Q: What does HSE06 with spin–orbit coupling give for free holes in rubidium hydroxide (space group Cmc21)?
A: The absolute Seebeck coefficient S(T = 300 K) at doping level N = 1e+18 cm⁻³ is 669 μV K⁻¹, the absolute Seebeck coefficient S(T = 300 K) at doping level N = 1e+19 cm⁻³ is 470 μV K⁻¹, the absolute Seebeck coefficient S(T = 300 K) at doping level N = 1e+20 cm⁻³ is 273 μV K⁻¹ and the absolute Seebeck coefficient S(T = 300 K) at doping level N = 1e+21 cm⁻³ is 95 μV K⁻¹.

Q: What does r2SCAN with spin–orbit coupling give for holes in Cu2CdSiSeS3 (space group Cm) (remark: The undoped crystal's own electrons and holes change the coefficient by 10 μV/K or more up to 10¹⁸ per cm³ at 900 K, and the second set's often at heavier doping and lower temperature too. Those values hang on the gap, and on giving electrons and holes the same relaxation time. r2SCAN usually makes a gap too narrow. HSE06 gives these bands a gap of 2.08 eV)?
A: The absolute Seebeck coefficient S(T = 300 K) at doping level N = 1e+18 cm⁻³ is 626 μV K⁻¹, the absolute Seebeck coefficient S(T = 300 K) at doping level N = 1e+19 cm⁻³ is 430 μV K⁻¹, the absolute Seebeck coefficient S(T = 300 K) at doping level N = 1e+20 cm⁻³ is 248 μV K⁻¹ and the absolute Seebeck coefficient S(T = 300 K) at doping level N = 1e+21 cm⁻³ is 116 μV K⁻¹.